{"formula": "MFM capacitor at V = 0 (film: Pca21 Hf0.5Zr0.5O2 (001), both electrodes: TiN (111) with Ti termination)", "case": "8 cation planes thick, ordered alloy, rock-salt TiN strained to fit the film, abrupt single-domain model, polarization counted from cubic fluorite, with 1 O removed for each outermost cation at its top interface, polarized toward the top interface", "xc": "r²SCAN+rVV10", "remark": "not checked against measurements; a band edge is near the Fermi level in r2SCAN+rVV10, so carriers may spill into the film; electrons in the film probably pin an interface's barrier; the reference film became distorted at an interface", "change in electron barrier height at the top interface relative to the stoichiometric interface [eV]": -0.27}
{"formula": "a shorted capacitor of polar (Pca21) Hf0.5Zr0.5O2 (001) between Si-ended CoSi2(001) electrodes", "case": "8 cation planes thick, ordered alloy, fluorite-type CoSi2 strained to fit the film, abrupt single-domain model, polarization counted from cubic fluorite, with 1/2 O added for each outermost cation at its top interface, polarized away from the top interface", "xc": "PBEsol on r²SCAN+rVV10 geometries", "remark": "not checked against measurements; the electrode is strained by up to 5.1%", "change in electron barrier height at the top interface relative to the stoichiometric interface [eV]": 0.90}
{"formula": "short-circuited Pt(001)/BaTiO3(001)/Pt(001) capacitor with a tetragonal P4mm film", "case": "17 cation planes thick, ending in TiO2, fcc Pt strained to fit the film, abrupt single-domain model, with Al in place of all the outermost cations at its top interface, polarized toward the top interface, reached by spontaneous reversal from the opposite polarity", "xc": "TASK on r²SCAN+rVV10 geometries", "remark": "not checked against measurements; carriers spilled into the film in r2SCAN+rVV10, so barriers and fields reflect a pinned band edge, not the interface; carriers spilled into the film in r2SCAN+rVV10, so barriers and fields reflect a pinned band edge, not the interface in the reference capacitor", "shift of the top interface's electron barrier from the stoichiometric interface's (with the stoichiometric capacitor polarized the opposite way) [eV]": -0.59}